DFT results

Compound & Space group & System & Method & Remark & E$_{surf}$ [J/m²] \\
\hline
Mg-Pt-Ag compound Mg$_6$Pt$_2$Ag & P$\bar{3}$m1 & (10$\bar{1}$0) surface, 11.9 Å thick & WC & doubtful: it includes the strain energy of another functional's geometry & 1.29 \\
Cu2InAlS2Se2 & C2 & (100) surface, 5.5 Å film & r2SCAN+SOC & doubtful: it includes the strain energy of another functional's geometry & 0.85 \\
Ta-Tc-Ir-Al compound TaTcIrAl & F$\bar{4}$3m & (110) surface, 6.5 Å thick & LDA & doubtful: it includes the strain energy of another functional's geometry & 2.98 \\
NiGe$_2$ (nickel germanide) & Fm$\bar{3}$m & (110) surface, 10.0 Å thick & r²SCAN & - & 0.92 \\
Pd-Ni compound PdNi$_5$ & P$\bar{6}$m2 & (11$\bar{2}$0) surface, 7.6 Å thick & PBEsol & - & 2.22 \\
Pt-Cu compound PtCu$_2$ & P$\bar{3}$m1 & (11$\bar{2}$0) surface, 6.7 Å thick & MEAM (force field) & - & 1.74 \\
Y$_3$AlSe$_2$ (yttrium aluminum selenide) & Immm & (001) surface, 6.3 Å thick & BLYP & doubtful: it includes the strain energy of another functional's geometry & 0.75 \\
Ti-Co-Cu compound Ti$_4$CoCu$_3$ & I4mm & (100) surface, 8.6 Å thick & r2SCAN+rVV10 & - & 2.10 \\
BaZnO$_2$ (barium zinc oxide) & Pna2$_1$ & (010) surface, 3.7 Å thick & r2SCAN+D3(BJ) & - & 0.62 \\
UCuGe (uranium copper germanide) & P$\bar{6}$m2 & (11$\bar{2}$0) surface, 8.2 Å thick & PBEsol & - & 1.76 \\
ScPd2AgGa2 & P-3m1 & (10-10) surface, 7.6 Å film & HISS & doubtful: it includes the strain energy of another functional's geometry & 1.41 \\
Ba-Ag-Bi compound BaAgBi & P$\bar{6}$m2 & (11$\bar{2}$0) surface, 12.2 Å thick & vdW-DF2 & doubtful: it includes the strain energy of another functional's geometry & 0.54 \\
ScInS$_2$ (scandium indium sulfide) & P6$_3$/mmc & (11$\bar{2}$0) surface, 3.7 Å thick & AM05 & doubtful: it includes the strain energy of another functional's geometry & 0.45 \\
BaPdGe2 & R-3m & (11-20) surface, 6.4 Å film & HSE06 & doubtful: it includes the strain energy of another functional's geometry & 0.68 \\
Mg-Ni compound MgNi & P6$_3$/mmc & (10$\bar{1}$0) surface, 8.6 Å thick & HSE06 & doubtful: it includes the strain energy of another functional's geometry & 1.38 \\
Ru-Cu-Al compound Ru$_2$CuAl$_3$ & Pmma & (001) surface, 12.6 Å thick & LDA & doubtful: it includes the strain energy of another functional's geometry & 1.78 \\